First-principles data

SnPb2CGe2 (I-4m2), (100) surface, 6.2 Å film; r²SCAN+SOC (remark: doubtful: it includes the strain energy of another functional's geometry); surface formation energy 0.29 J m-2
ZrTiN2 (R-3m), (11-20) surface, 9.4 Å film; GGA-PBE; surface formation energy 2.47 J m-2
(010) Al3As3Ga2P2 surface (Cm, monoclinic), 5.9 Å film; DFT-LDA (remark: doubtful: it includes the strain energy of another functional's geometry); surface formation energy 1.01 J m-2
(100) ordered Hf0.5Zr0.5Si surface (Pmn21, orthorhombic), 5.6 Å film; PW91 (remark: doubtful: it includes the strain energy of another functional's geometry); surface formation energy 1.84 J m-2
In2Al2N3P (Cm), (010) surface, 3.5 Å film; MACE-MPA-0+D3(BJ) (machine-learned potential); surface formation energy 1.20 J m-2
(11-20) C2HfNb surface (R-3m, rhombohedral), 4.8 Å film; GGA-PBE; surface formation energy 3.43 J m-2
(110) GeMoSi surface (I4mm, tetragonal), 11.6 Å film; PET-OMat-S (machine-learned potential); surface formation energy 1.67 J m-2
Mg4ZnO5 (C2/m), (100) surface, 17.2 Å film; MACE-MPA-0+D3(BJ) (machine-learned potential); surface formation energy 3.16 J m-2
(100) IrLaSi3 surface (I4mm, tetragonal), 8.6 Å film; RPBE (remark: doubtful: it includes the strain energy of another functional's geometry); surface formation energy 1.10 J m-2
(001) CoGa2 surface (P4/mmm, tetragonal), 11.4 Å film; vdW-DF-cx (remark: doubtful: it includes the strain energy of another functional's geometry); surface formation energy 1.42 J m-2
CoPt (P2/m), (001) surface, 19.4 Å film; SevenNet-l3i5 (machine-learned potential); surface formation energy 1.94 J m-2
(10-10) N2TiW surface (P-3m1, trigonal), 7.4 Å film; GGA-PBEsol (remark: doubtful: it includes the strain energy of another functional's geometry); surface formation energy 2.39 J m-2
HfPdSi (Pnma), (001) surface, 15.2 Å film; GGA-PBE; surface formation energy 2.33 J m-2
Fe2CoNi (I-4m2), (100) surface, 5.2 Å film; MACE-MPA-0 (machine-learned potential); surface formation energy 2.30 J m-2
(001) pyrite-type CdS2 surface (Pa-3, cubic), 6.3 Å film; GGA-PBE; surface formation energy 0.22 J m-2
RbKCl2 (R-3m), (11-20) surface, 9.0 Å film; GGA-PBE (remark: doubtful: it includes the strain energy of another functional's geometry); surface formation energy 0.31 J m-2
(11-20) ordered Hg0.5Zn0.5Te surface (R3m, rhombohedral), 11.3 Å film; PET-MAD-S 1.6 (machine-learned potential); surface formation energy 0.23 J m-2
NbSiAs (P4/nmm), (100) surface, 6.9 Å film; GGA-PBEsol; surface formation energy 2.12 J m-2
Ga3PAs2 (I-4m2), (100) surface, 7.9 Å film; r²SCAN+D3(BJ) (remark: doubtful: it includes the strain energy of another functional's geometry); surface formation energy 0.92 J m-2
(11-20) ordered Mg0.5Zn0.5O surface (R-3m, rhombohedral), 6.1 Å film; SevenNet-l3i5+D3(BJ) (machine-learned potential); surface formation energy 2.06 J m-2
(110) β-mercury(II) sulfide surface, 6.2 Å film; GGA-PBEsol; surface formation energy 0.27 J m-2
(001) GePdPtSi surface (P21/m, monoclinic), 12.2 Å film; PET-MAD-S 1.6 (machine-learned potential); surface formation energy 1.09 J m-2
Hg2ZnSeTe2 (I-4m2), (100) surface, 9.0 Å film; Stillinger-Weber (force field); surface formation energy 0.55 J m-2
(10-10) MgO6Zn5 surface (P31m, trigonal), 4.9 Å film; GGA-PBE; surface formation energy 0.93 J m-2
(110) ordered Hf0.5Zr0.5O2 surface (I41/a, tetragonal), 3.6 Å film; RPBE (remark: doubtful: it includes the strain energy of another functional's geometry); surface formation energy 0.59 J m-2
(100) C2N3Ti5 surface (C2/m, monoclinic), 13.1 Å film; PET-MAD-S 1.6 (machine-learned potential); surface formation energy 4.36 J m-2
(11-20) ordered InP0.5As0.5 surface (R3m, rhombohedral), 6.4 Å film; SevenNet-l3i5+D3(BJ) (machine-learned potential); surface formation energy 0.72 J m-2
(100) Se5Te surface (C2, monoclinic), 21.0 Å film; GGA-PBEsol; surface formation energy 0.36 J m-2
(001) tetragonal moly disilicide surface, 11.8 Å film; WC (remark: doubtful: it includes the strain energy of another functional's geometry); surface formation energy 2.52 J m-2
(10-10) AlIn2P3 surface (P-3m1, trigonal), 9.8 Å film; GGA-PBEsol; surface formation energy 0.75 J m-2
(10-11) ilmenite sodium metaantimonate surface, 9.0 Å film; PET-MAD-S 1.6 (machine-learned potential); surface formation energy 1.17 J m-2
(11-20) AlBN2 surface (R3m, rhombohedral), 7.2 Å film; MACE-MPA-0 (machine-learned potential); surface formation energy 1.07 J m-2